First-principles data

compound & space group & functional & result \\
\hline
K$_{3}$Pb$_{2}$PaS$_{6}$ & C2/m & r2SCAN+rVV10 & Pa 5f orbital occupancy per atom 1.6; band center ε_5f − E$_{VBM}$ of occupied Pa states -1.19 eV; S 3p orbital occupancy per atom 4.7; band center ε_3p − E$_{VBM}$ of occupied S states -1.73 eV \\
Zr$_{4}$CoGa$_{12}$ & Im$\bar{3}$m & DFT-r2SCAN & Ga 4p orbital occupancy per atom 2.1; occupied Ga 4p band center relative to the Fermi level -4.32 eV \\
Ti$_{2}$TaAlC$_{2}$ & P6$_{3}$/mmc & DFT-r2SCAN & Ti 3d orbital occupancy per atom 2.8; occupied Ti 3d band center relative to the Fermi level -2.58 eV; Ta 5d orbital occupancy per atom 3.8; Al 3p orbital occupancy per atom 2.3; occupied Al 3p band center relative to the Fermi level -2.57 eV; C 2p orbital occupancy per atom 3.3 \\
SrAuAl & P-6m2 & DFT-r2SCAN & Au 5d orbital occupancy per atom 9.7; occupied Au 5d band center relative to the Fermi level -4.99 eV; Al 3p orbital occupancy per atom 2.7; occupied Al 3p band center relative to the Fermi level -2.03 eV \\
Ca$_{2}$Rh$_{5}$InAs$_{2}$ & P4/mbm & DFT-r2SCAN & As 4s orbital occupancy per atom 1.6; occupied As 4s band center relative to the Fermi level -12.77 eV; As 4p orbital occupancy per atom 3.5; occupied As 4p band center relative to the Fermi level -5.17 eV \\
Ba$_{4}$P & Fdd2 & r2SCAN+rVV10 & Ba 5p orbital occupancy per atom 6.0; occupied Ba 5p band center relative to the Fermi level -14.55 eV; P 3p orbital occupancy per atom 5.0; occupied P 3p band center relative to the Fermi level -2.18 eV \\
YAuIn5 & P4/mmm & DFT-r2SCAN & Y 4d orbital occupancy per atom 2.3; occupied Y 4d band center relative to the Fermi level -2.60 eV; Au 5d orbital occupancy per atom 9.5; occupied Au 5d band center relative to the Fermi level -5.65 eV; In 5s orbital occupancy per atom 1.2; occupied In 5s band center relative to the Fermi level -5.75 eV \\
La$_{2}$FePt$_{3}$Si$_{4}$ & P$\bar{4}$m2 & DFT-r2SCAN & Pt 5d orbital occupancy per atom 8.9; occupied Pt 5d band center relative to the Fermi level -4.33 eV; Si 3p orbital occupancy per atom 2.9; occupied Si 3p band center relative to the Fermi level -3.69 eV \\
Zr$_{2}$Ir$_{5}$AlB$_{2}$ & P4/mbm & DFT-r2SCAN & B 2p orbital occupancy per atom 2.6; occupied B 2p band center relative to the Fermi level -5.61 eV \\
CeVOTe$_{2}$ & C2/m & DFT-r2SCAN & O 2p orbital occupancy per atom 4.8; occupied O 2p band center relative to the Fermi level -4.70 eV; Te 5s orbital occupancy per atom 1.8; occupied Te 5s band center relative to the Fermi level -11.15 eV; Te 5p orbital occupancy per atom 4.5; occupied Te 5p band center relative to the Fermi level -2.72 eV \\
AuInSn & F-43m & DFT-r2SCAN & Au 5d orbital occupancy per atom 9.6; occupied Au 5d band center relative to the Fermi level -5.46 eV; In 5s orbital occupancy per atom 1.3; occupied In 5s band center relative to the Fermi level -5.49 eV; In 5p orbital occupancy per atom 1.9; occupied In 5p band center relative to the Fermi level -4.09 eV \\
Tl$_{4}$Y$_{3}$InS$_{8}$ & R$\bar{3}$m & r2SCAN+rVV10 & In 5p orbital occupancy per atom 1.5; S 3p orbital occupancy per atom 4.7; band center ε_3p − E$_{VBM}$ of occupied S states -2.59 eV \\